formula & symmetry & theory & remark & result \\
\hline
MnMo₂CoGe₂ & P3m1, No. 156 & SevenNet-l3i5 (machine-learned potential) & - & elastic constant C44 28.19 GPa \\
Sr₂ZrMnO₆ & P4/mmm, No. 123 & PBE & not the ground state & elastic constant C44 89.07 GPa; largest spin moment on one atom 2.385 μB \\